RPBE//rev-vdW-DF2 predicts that Al(C2H5)3Cl* → Al(C2H5)3* + Cl* on Al/Cu-terminated θ-CuAl2(101) (remark: this method puts whole depositions too far uphill) has an energy of reaction with all species adsorbed separately of -0.14 eV.

harmonic transition-state theory on r²SCAN+rVV10//rev-vdW-DF2 gives the reaction Al(C2H5)3* → Al(C2H5)2* + C2H5* on Al/Sc-terminated Al3Sc(111) precovered with 2.5 Me-amd per nm² (2.03 nm² cell, Me-amd: N,N'-dimethylacetamidinate) (remark: the same calculation in rev-vdW-DF2 missed its lab check on clean surfaces' barriers; the layer rearranges into a higher form than its reference, and a lower one may exist; may be too fast, as any rise to the separated fragments isn't counted) a log10 of the forward rate coefficient in s⁻¹ at 200 °C of 4.7, a log10 of the forward rate coefficient in s⁻¹ at 300 °C of 6.2, a log10 of the forward rate coefficient in s⁻¹ at 400 °C of 7.2 and a log10(reaction probability per collision from the gas) at 300 °C, site blocking by the layer ignored of -7.0.

PBEsol ΔSCF on r²SCAN+rVV10 geometries predicts that a C atom (bonded to N and 3 C) of intact adsorbed tBuNH2 on bare Ir(111) (coverage 0.98 per nm²) (remark: its lab check passed, but had no case like this) has a C 1s core-level binding energy relative to E_F (calibrated against one experimental peak) of 286.13 eV.

r²SCAN predicts that a Hf substitutional on Pb (Hf(Pb)) in orthorhombic perovskite PbZrO3 (Pbam) (4g Wyckoff position, first coordination shell of 4 oxygen atoms at an average distance of 2.50 Å) has a distance between Hf and its nearest neighbor O in the +2 charge state of 2.08 angstrom, a displacement of Hf from the lattice site in charge state +2 of 0.51 angstrom, a distance between Hf and its nearest neighbor O in the 0 charge state of 2.02 angstrom, a displacement of Hf from the lattice site in charge state 0 of 0.54 angstrom, a distance between Hf and its nearest neighbor O in the -1 charge state of 1.99 angstrom and a displacement of Hf from the lattice site in charge state -1 of 0.50 angstrom.

r²SCAN+rVV10 predicts that GaEt3 adsorbed on fluorinated anatase TiO2(101), with 5.2 terminal F and 5.2 bridging F per nm² (molecular adsorption, coverage 0.86 nm⁻²) (remark: partly dissociated, with a bond stretched by over 18%; the gap nearly closes, so it's sensitive to the cell and method) has a nonlocal dispersion contribution to the adsorption energy of -0.51 eV.

ωB97M-V/C-PCM//B3LYP-D4 gives the aqueous cleavage of the Si-O bond of SiF3-OZr(OH)3 (a cluster model of a silicate of Zr) by H3PO4 (3 further explicit waters, etchant at 1 mol/L, associative path) (remark: this method missed its lab check; rough, as its top isn't a saddle; the metal has fewer neighbors than in many solids, so may react far more easily than its film; the metal may hold too few waters; forms with a further bridge, which can be much lower, were left out) a Gibbs free energy barrier at 25 °C (largest rise from the reactants or any preceding minimum) of 61.6 kJ mol⁻¹ and a per-bond log10 TST rate (rate in s⁻¹) for 1 M etchant at T = 25 °C of 2.0.

PBEsol predicts that Ca-substituted Ruddlesden-Popper Sr5Ti4O13 (1 Ca on Sr sites per 2 f.u.) (stress-relaxed, space-group P1, aristotype Ruddlesden-Popper axes labelled so that a ≤ b) (remark: the same calculation in r2SCAN+rVV10 missed its lab check; the cell is polar, so this may be a frozen ferroelectric's response) has an a-axis soft-mode frequency of 35 cm-1, a soft phonon frequency for polarization along b of 47 cm-1, a frequency of the soft mode polarized along c of 157 cm-1, a fraction of the a-axis ionic permittivity due to the soft mode of 0.86, a soft-mode share of the b-axis lattice permittivity of 0.25 and a relative weight of the soft mode in the phonon part of the permittivity (E ∥ c) of 0.10.

rev-vdW-DF2 predicts that atomic H adsorbed on Ni-terminated δ-Ni2Si(100) (axes b < a < c) precovered with 11.5 H per nm² (1.05 nm² surface supercell) has a net Bader charge of the adsorbate of -0.42 e, an adsorbate-induced work function change of 0.00 eV and a wavenumber of the stiffest harmonic adsorbate mode of 1561 cm-1.